{"compound": "ZnF2(110) with one added ZnF2 unit", "system": "ligand transfer F* + Hhfac → hfac* + HF, which hands hfac to the added Zn atom (originally bonded to 5 F), 1.65 nm² cell", "method": "RPBE//r²SCAN+rVV10", "remark": "not checked against measurements", "E_ads before reaction (negative = bound) [eV]": -0.07, "energy change of reaction, separated reactants to products after desorption [eV]": 0.00, "reaction energy with products still adsorbed, relative to the separated reactants [eV]": -0.09, "product desorption energy [eV]": 0.09}
{"compound": "Ga-Zn-O in the amorphous phase (Ga:Zn at. ratio 2:1)", "system": "O atom (bonded to 2 Ga and 2 Zn; 2.72 Å from the defect) at an O vacancy holding two H (charge +2; as one H on metal and a hydroxyl; the missing O was bonded to 2 Ga and 1 Zn; nearest metals Ga at 1.7 Å, Zn at 2.0 Å, Ga at 2.5 Å, Zn at 2.9 Å and Ga at 3.1 Å)", "method": "LAK on r²SCAN geometries", "remark": "such values missed their lab check; a learned potential made the glass; includes a lasting rearrangement of the glass", "NQCC C_Q for ¹⁷O [MHz]": -3.93}
{"compound": "a shorted capacitor of wurtzite Al0.86Sc0.14N (0001) between N-ended WN(0001) electrodes", "system": "8 cation planes thick, ordered alloy with zigzag chains of the rarer cation, NiAs-type WN strained to fit the film, abrupt single-domain model, planes counted from the interface that the polarization points away from", "method": "r²SCAN+rVV10", "remark": "not checked against measurements; an electrode reconstructed", "average Bader charge of the cations in cation plane 1 [e]": 2.33, "average Bader charge of the cations in cation plane 2 [e]": 2.32, "average Bader charge of the cations in cation plane 3 [e]": 2.32, "average Bader charge of the cations in cation plane 4 [e]": 2.32, "average Bader charge of the cations in cation plane 5 [e]": 2.32, "average Bader charge of the cations in cation plane 6 [e]": 2.32}
{"compound": "excess Ir atom in non-crystalline La₂Hf₂O₇", "system": "q = +2, midgap Fermi level, mean over the most stable site in each supercell", "method": "DD-PBE0 on r²SCAN geometries", "remark": "not checked against measurements; a learned potential made the glass; the glass settled further in some cells", "formation energy with μ_Ir set to the energy of an isolated Ir atom [eV]": -3.84}
{"compound": "amorphous In₂O₃ (a-In₂O₃)", "system": "O atom (bonded to 4 In at 2.12 to 2.28 Å) (the higher in coupling of 2 such), quenched sample no. 7, free of defects", "method": "DFT (r2SCAN)", "remark": "such values missed their lab check; a learned potential made the glass", "NQCC C_Q for ¹⁷O [MHz]": 2.25, "asymmetry parameter η of the electric field gradient tensor": 0.24}
{"compound": "β-phase Si₃N₄(0001) at coverages of 6.0 NH₂ nm⁻² and 6.0 NH nm⁻²", "system": "reaction N-H* + Sn(iPr)(NMe2)3 → N-Sn(iPr)(NMe2)2* + HNMe2 (first ligand exchange), 1.50 nm² surface cell", "method": "HSE06-D3(BJ)//r²SCAN+rVV10", "theoretical thin-slab band gap including surface states before the reaction [eV]": 4.14, "E_HOMO (slab, vs. vacuum, before reaction) [eV]": -4.86, "lowest unoccupied orbital energy of the unreacted slab on the vacuum scale [eV]": -0.73, "theoretical thin-slab band gap including surface states at the transition state [eV]": 3.84, "theoretical E_gap (thin slab, incl. surface states, after reaction, any gas product removed) [eV]": 4.10, "vacuum-aligned highest occupied eigenvalue of the slab in the final state without any gas-phase product [eV]": -4.94}
{"compound": "intragranular diffusion of Cl in bulk Cu", "method": "r²SCAN+rVV10", "remark": "the same calculation in r2SCAN missed its lab check", "relative stability of substitutional Cl (energy above the lowest-energy Cl state there) [eV]": 0.00, "relative stability of the Cl_Cu–V_Cu pair (energy above the most stable Cl state there) [eV]": 0.39}
{"compound": "Mo(CO)₆ on clean monoclinic HfO₂(001)", "system": "coverage 0.95 × 10¹⁴ cm⁻², molecular state", "method": "RPBE-D3//r²SCAN+rVV10", "remark": "not checked against measurements; the surface is metastable, as it has a lower form; a bond of the surface opens", "adsorption energy, negative when adsorption is favourable [eV]": -1.28}